First-principles data

DFT (PBEsol) predicts that Si_As in BaZrAs2O8 (No. 147) (substituted fraction x = 1/6) has a substitution energy E_sub of -2.53 eV.
DFT (r2SCAN) predicts that K substituting for Ba in Ba2TiRuO6 (Cmmm) (1 in 6) has a substitution energy E_sub of 3.28 eV.
DFT (r2SCAN) predicts that Mn_Cu (site 2 of 2) in enargite-type Cu3PSe4 (substituted fraction x = 1/12) has a substitution energy E_sub of -0.31 eV.
DFT (PBEsol) predicts that Se_P (site 4 of 6) in GaAl2P3 (No. 6) (substituted fraction x = 1/12) has a substitution energy E_sub of 0.54 eV.
PET-OMat-S (machine-learned potential) gives Co_Ni (site 1 of 2) in TiNi2 (No. 194) (substituted fraction x = 1/24) a substitution energy E_sub of 0.10 eV.
DFT (r2SCAN) predicts that Si_Se in stannite Cu2CdSnSe4 (substituted fraction x = 1/16) has a substitution energy E_sub of 2.49 eV.
SevenNet-0 (machine-learned potential) predicts that Ti_In in InAl4P2As3 (No. 119) (substituted fraction x = 1/5) has a substitution energy E_sub of -0.58 eV.
vdW-DF gives Y_Ca in tetragonal CaCl2 (substituted fraction x = 1/8) a substitution energy E_sub of 2.12 eV.
DFT (PBEsol) gives Zn_Cd in CuCd2GaTe4 (No. 121) (substituted fraction x = 1/8) a substitution energy E_sub of -0.06 eV.
rVV10 predicts that I substituting for Se (site 1 of 4) in TiSn2S2Se4 (Cm) (1 in 12) has a substitution energy E_sub of -0.70 eV.
MACE-MPA-0 (machine-learned potential) predicts that Ga_Zn in RbZnInAs2 (No. 12) (substituted fraction x = 1/6) has a substitution energy E_sub of 0.10 eV.
hybrid DFT (HSE06) predicts that Nb_Sb in enargite-type Cu3SbS4 (substituted fraction x = 1/4) (remark: doubtful: it includes the strain energy of another functional's geometry) has a substitution energy E_sub of -2.62 eV.
PET-OMAD-S (machine-learned potential) gives Ga_Si in La3CuAl3Si2 (No. 157) (substituted fraction x = 1/6) a substitution energy E_sub of 0.16 eV.
optB86b-vdW gives Pt substituting for Ni in IrNi2 (I4/mmm) (1 in 18) (remark: doubtful: it includes the strain energy of another functional's geometry) a substitution energy E_sub of 0.00 eV.
DFT (r2SCAN) predicts that Zn_Hg (site 1 of 2) in MgCd3Hg2Te6 (No. 1) (substituted fraction x = 1/4) has a substitution energy E_sub of -0.67 eV.
r2SCAN+rVV10 gives Ni_Fe in Sr3TiFe2O9 (No. 164) (substituted fraction x = 1/6) a substitution energy E_sub of 1.93 eV.
DFT (PBEsol) gives Cu_W in tetragonal BaWO4 (substituted fraction x = 1/4) (remark: doubtful) a substitution energy E_sub of 12.86 eV.
DFT (r2SCAN) predicts that As_Sn in Ni2AuSn (No. 139) (substituted fraction x = 1/8) has a substitution energy E_sub of 0.47 eV.
hybrid DFT (HSE06) gives Au_Pd (site 1 of 4) in Pd13Al9 (No. 164) (substituted fraction x = 1/26) a substitution energy E_sub of 0.57 eV.
hybrid DFT (HSE06) gives a vanadium atom occupying a hafnium lattice site in tetragonal HfO2 (substituted fraction x = 1/16) (remark: doubtful: two programs disagree under PBEsol) a substitution energy E_sub of 3.39 eV.
DFT (r2SCAN) predicts that Si_Al in WAl12 (No. 204) (substituted fraction x = 1/24) (remark: doubtful) has a substitution energy E_sub of 0.25 eV.
AM05 gives Li_Mg in Mg4Co (No. 87) (substituted fraction x = 1/20) (remark: doubtful: it includes the strain energy of another functional's geometry) a substitution energy E_sub of 0.27 eV.
DFT (PBEsol) predicts that C substituting for N (next to 3 Al and 1 Ga) in GaAl3N2P2 (Cm) (1 in 8) has a substitution energy E_sub of 1.93 eV.
MS-PBEl predicts that Zn_Al (site 2 of 3) in Y2AgAl8 (No. 65) (substituted fraction x = 1/24) (remark: doubtful: it includes the strain energy of another functional's geometry) has a substitution energy E_sub of -0.02 eV.